formula	symmetry	case	method	remark	result
Si–Cl bond scission by OH⁻(aq) in the Si(SiH<sub>3</sub>)<sub>3</sub>–Cl cluster representing a halogen-etched Si surface	-	microsolvated by 4 extra waters, 1 mol/L etchant, associative route	LC-ωPBE-D3(BJ)/SMD//B3LYP-D4	this method missed its lab check	G(reactant complex) − G(separated reactants) at 25 °C 30.8 kJ/mol; ΔG(separated reactants → intermediate adduct) at 25 °C 15.6 kJ/mol; relative free energy of the product complex (PC) at 25 °C, with the sum of the isolated reactants set to zero -72.3 kJ/mol
reaction Zr(N(CH3)2)3(Cp)* → Zr(cyclo[CCHCHCHCH])(N(CH3)2)3* + H* on Al-terminated D023-ZrAl3(110)	-	-	RPBE//rev-vdW-DF2	this method puts whole depositions too far uphill	reaction energy with each species adsorbed separately -0.34 eV
amorphous In-Ga-O with In:Ga = 1:1	-	O atom (bonded to 1 In and 2 Ga; 2.84 Å from the defect) at an O vacancy holding one H (charge -1; as H on metal; the missing O was bonded to 3 In and 1 Ga; nearest metals Ga at 1.7 Å, In at 2.0 Å, In at 2.4 Å, In at 2.7 Å and In at 2.9 Å)	r²SCAN	such values missed their lab check; a learned potential made the glass; the structure isn't a minimum in HSE06; it may ionize in a larger cell; metals trap two of the electrons, and in HSE06 such forms are almost never as stable as charge +1	electric quadrupole coupling constant C_Q of the O-17 nucleus 4.24 MHz; quadrupole asymmetry parameter η 0.33
beta-Ga<sub>2</sub>O<sub>3</sub>	C2/m	sulfur-nitrogen pair (S<sub>O</sub>–N<sub>O</sub>), charge 0, spin 1/2, on the O site with 3 Ga at a mean 1.91 Å and the O site with 3 Ga at a mean 1.87 Å, about C1 symmetry, nucleus: Ga with 4 O at 1.83 to 1.86 Å, 3.29 Å from the atom with the most spin	DD-PBE0 on HSE06 geometries	this charge is never the stable one; the isotropic part lacks core polarization	Fermi contact term for ⁶⁹Ga -8.08 MHz; Ga-69 dipolar hyperfine constant A<sub>dip</sub> (A∥ = A<sub>iso</sub> + 2A_dip) 0.39 MHz